Simulation summary

Ti2GeN (R-3m), neutral Ti vacancy, 28-atom cell | PBEsol | density of states within about 0.4 eV of the Fermi energy: 0.577 states/eV per atom
cubic TiTaW2 (#216), neutral oxygen interstitial (O_i), 32 atoms per supercell | HSE06 | density of states within about 0.4 eV of the Fermi energy: 0.764 states/eV per atom
tetragonal Co2Pt3Ni (#123) | PBEsol | density of states within about 0.4 eV of the Fermi energy: 1.243 states/eV per atom | spin polarization P close to the Fermi level: -41.63 % | max. atomic spin moment ms: 1.907 μ_B
BaPt2Zn2 (I4/mmm) | PBEsol | density of states within about 0.4 eV of the Fermi energy: 0.376 states/eV per atom
tetragonal Zr4InGe (#124), cadmium replacing indium (Cd_In), Cd doping level: 12.5% | MS-PBEl (remark: doubtful) | density of states within about 0.4 eV of the Fermi energy: 0.854 states/eV per atom
tetragonal Ca2Cu4Zn3Al (#115) | r²SCAN+rVV10 | density of states within about 0.4 eV of the Fermi energy: 0.427 states/eV per atom
Pt2Ni3B2 (C2/m), neutral Ni vacancy (4-fold site), 35-atom cell | r²SCAN+rVV10 | density of states within about 0.4 eV of the Fermi energy: 0.546 states/eV per atom
L12 TiPt3 (#221), germanium replacing platinum (Ge_Pt), site fraction 1/24 | HSE06 | density of states within about 0.4 eV of the Fermi energy: 0.583 states/eV per atom
hexagonal nickel nitride (#182), sulfur replacing nitrogen (S_N), S doping level: 16.7% | r²SCAN+rVV10 | density of states within about 0.4 eV of the Fermi energy: 0.599 states/eV per atom
monoclinic ScZrCoGe2 (#12), neutral zirconium self-interstitial (Zr_i), 30 atoms per supercell | r²SCAN+rVV10 | density of states within about 0.4 eV of the Fermi energy: 0.529 states/eV per atom
rhombohedral Ba2IrCu (#160), neutral antisite copper on the iridium sublattice (Cu_Ir), 28 atoms per supercell | TASK | density of states within about 0.4 eV of the Fermi energy: 0.527 states/eV per atom
Mo6PtNi (P4/mmm) | HSE06 | density of states within about 0.4 eV of the Fermi energy: 0.680 states/eV per atom
cubic ScZrIrAg (#216) | r2SCAN | density of states within about 0.4 eV of the Fermi energy: 0.697 states/eV per atom
cubic BaCaZnIn (#216), neutral zinc vacancy (V_Zn), 32 atoms per supercell | HSE06 | density of states within about 0.4 eV of the Fermi energy: 0.638 states/eV per atom
fluorite-type PtSn2 (#225), scandium replacing tin (Sc_Sn), site fraction 1/16 | r2SCAN | density of states within about 0.4 eV of the Fermi energy: 0.324 states/eV per atom
triclinic Sc7WSi16 (#2), near configuration | PBEsol | density of states within about 0.4 eV of the Fermi energy: 0.316 states/eV per atom | defect–defect interaction energy (negative if attractive): 0.005 eV
orthorhombic AgAl (#42), lead replacing silver (Pb_Ag) (site 2 of 4), site fraction 1/12 | r2SCAN | density of states within about 0.4 eV of the Fermi energy: 0.353 states/eV per atom
TiPdNi4 (F-43m), neutral Pd-on-Ti antisite, 24-atom cell | OFR2 | density of states within about 0.4 eV of the Fermi energy: 1.179 states/eV per atom
tetragonal MgLaCoAl2 (#123) | LDA (remark: doubtful: the average over energy may be far from the value at the Fermi level itself, and can even change the other way) | density of states within about 0.4 eV of the Fermi energy: 0.441 states/eV per atom
rhombohedral BaAuZnIn (#160), neutral nitrogen interstitial (N_i), 32 atoms per supercell | HSE06 | density of states within about 0.4 eV of the Fermi energy: 0.453 states/eV per atom
tetragonal Nb3B2 (#127), cadmium replacing niobium (Cd_Nb) (12-fold site), site fraction 1/18 | r²SCAN+rVV10 | density of states within about 0.4 eV of the Fermi energy: 0.318 states/eV per atom
cubic NiAl7 (#225), zinc replacing aluminum (Zn_Al) (next to 12 Al), site fraction 1/28 | PBEsol | density of states within about 0.4 eV of the Fermi energy: 0.440 states/eV per atom
VSiGe (P3212) | HSE06 | density of states within about 0.4 eV of the Fermi energy: 0.328 states/eV per atom
hexagonal VNiGe (#186) | PBEsol | density of states within about 0.4 eV of the Fermi energy: 1.017 states/eV per atom | spin polarization P close to the Fermi level: 6.98 % | max. atomic spin moment ms: 0.167 μ_B